Calculated properties

[r2SCAN+rVV10] short-circuited Pt(001)/PbTiO₃(001)/Pt(001) capacitor with a tetragonal P4mm film, 17 cation planes thick, ending in TiO2, fcc Pt strained to fit the film, abrupt single-domain model, with Zr in place of all the outermost cations at its top interface, polarized toward the top interface, at the interface that the polarization points toward (remark: not checked against measurements): areal density of contacts from the film's Zr to the electrode's Pt = 26.6 per nm², shortest length of contacts from the film's Zr to the electrode's Pt = 3.07 Å, mean length of contacts from the film's Zr to the electrode's Pt = 3.07 Å